Computed values

single adatom of Ta at a step of type A (square microfacet) on Cu(111); transition-state theory on PBEsol with r²SCAN+rVV10's prefactor (remark: the same calculation in r2SCAN+rVV10 missed its lab check on barriers; the adatom is metastable, as it's lower once it enters or rearranges the surface; functionals disagree on its spin); on-terrace surface-diffusion hopping rate per path at 25 °C: 5.7e+10 s⁻¹
single Bi adatom at a close-packed step on the Ag(100) surface; transition-state theory on PBEsol with r²SCAN+rVV10's prefactor (remark: the same calculation in r2SCAN+rVV10 missed its lab check on barriers); on-terrace surface-diffusion hopping rate per path at 25 °C: 2.3 s⁻¹; on-terrace surface-diffusion hopping rate per path at 100 °C: 560 s⁻¹; on-terrace surface-diffusion hopping rate per path at 250 °C: 290000 s⁻¹; on-terrace surface-diffusion hopping rate per path at 400 °C: 9.1e+06 s⁻¹
single adatom of Ru at a step of type A (square microfacet) on Pd(111); transition-state theory on PBEsol (remark: the same calculation in r2SCAN+rVV10 missed its lab check on barriers; the adatom is metastable, as it's lower once it enters or rearranges the surface; only a scale, as the barrier is under 3 kT); on-terrace surface-diffusion hopping rate per path at 25 °C: 3e+11 s⁻¹; on-terrace surface-diffusion hopping rate per path at 100 °C: 4.6e+11 s⁻¹; on-terrace surface-diffusion hopping rate per path at 250 °C: 7.4e+11 s⁻¹; on-terrace surface-diffusion hopping rate per path at 400 °C: 9.7e+11 s⁻¹
single adatom of Zn at a step of type A (square microfacet) on Rh(111); transition-state theory on RPBE with PBEsol's prefactor (remark: the same calculation in r2SCAN+rVV10 missed its lab check on barriers; only a scale, as the barrier is under 3 kT); on-terrace surface-diffusion hopping rate per path at 100 °C: 1.2e+11 s⁻¹; on-terrace surface-diffusion hopping rate per path at 250 °C: 2.6e+11 s⁻¹; on-terrace surface-diffusion hopping rate per path at 400 °C: 4.1e+11 s⁻¹